Simulation summary

## Hf2Pt2InBi (space group I-42d)
DFT-r2SCAN results
Hf root mean square displacement (1D RMSD) at 298 K: 0.065 Å
Pt root mean square displacement (1D RMSD) at 298 K: 0.067 Å
In root mean square displacement (1D RMSD) at 298 K: 0.072 Å
Bi root mean square displacement (1D RMSD) at 298 K: 0.068 Å

## orthorhombic perovskite YInO3, hole-type charge carriers
r²SCAN + SOC results
Seebeck coefficient (1e+18 cm⁻³ doping, 900 K): 759 μV/K
Seebeck coefficient (1e+19 cm⁻³ doping, 900 K): 561 μV/K
Seebeck coefficient (1e+20 cm⁻³ doping, 900 K): 366 μV/K
Seebeck coefficient (1e+21 cm⁻³ doping, 900 K): 190 μV/K

## LaPd2F11 (space group I4/mcm)
DFT-r2SCAN results
remark: has imaginary modes
high-frequency dielectric constant: 3.15
refractive index: 1.77
Δn: 0.093
reflectance R (hν < E_g): 0.078
α_el: 20.6 Å³ per formula unit
largest ω_LO among the polar modes: 690 1/cm

## CoPt3O6 (space group Cmmm), at 300 K
r²SCAN+U results
median phonon mean free path for heat conduction: 120 nm
median v_g (heat carriers): 3.0 km s⁻¹
τ_median of heat-conducting phonons: 35 ps

## DyNiB4 (space group I4/mmm)
DFT-r2SCAN results
square root of the c-axis mean-square displacement (MSD) of Dy at 298 K: 0.061 Å
r.m.s. amplitude of thermal vibration of Dy transverse to the c-axis at T = 298 K: 0.061 Å
square root of the c-axis mean-square displacement (MSD) of Ni at 298 K: 0.065 Å
r.m.s. amplitude of thermal vibration of Ni transverse to the c-axis at T = 298 K: 0.053 Å
square root of the c-axis mean-square displacement (MSD) of B at 298 K: 0.060 Å
r.m.s. amplitude of thermal vibration of B transverse to the c-axis at T = 298 K: 0.065 Å

## AlGeTe3 (space group P-31m), electrons
r²SCAN + SOC results
remark: The undoped crystal's own electrons and holes change the coefficient by 10 μV/K or more up to 10¹⁸ per cm³ at 900 K, and the second set's often at heavier doping and lower temperature too. Those values hang on the gap, and on giving electrons and holes the same relaxation time. r2SCAN usually makes a gap too narrow. HSE06 gives these bands a gap of 1.39 eV
Seebeck coefficient (1e+18 cm⁻³ doping, 900 K): -698 μV/K
Seebeck coefficient (1e+19 cm⁻³ doping, 900 K): -521 μV/K
Seebeck coefficient (1e+20 cm⁻³ doping, 900 K): -326 μV/K
Seebeck coefficient (1e+21 cm⁻³ doping, 900 K): -145 μV/K

## Bi2O3 (space group P21/c), hole-type charge carriers
r²SCAN + SOC results
Seebeck coefficient (1e+18 cm⁻³ doping, 600 K): 699 μV/K
Seebeck coefficient (1e+19 cm⁻³ doping, 600 K): 500 μV/K
Seebeck coefficient (1e+20 cm⁻³ doping, 600 K): 303 μV/K
Seebeck coefficient (1e+21 cm⁻³ doping, 600 K): 110 μV/K

## Gd2Ge2O7 (space group P1)
r²SCAN and HSE06 results
largest ω_LO among the polar modes: 866 1/cm